DFT results

PdAuAgIn in P42/mmc was studied in DFT-PBEsol (remark: without LO-TO splitting), where its highest zone-center phonon frequency equals 172 cm⁻¹.
Within hybrid DFT (HSE06), CdZn3Hg2S5Se in Cm (+3.6% biaxial strain in the (001) plane) (remark: without LO-TO splitting) is found to have a highest zone-center phonon frequency of 303 cm⁻¹.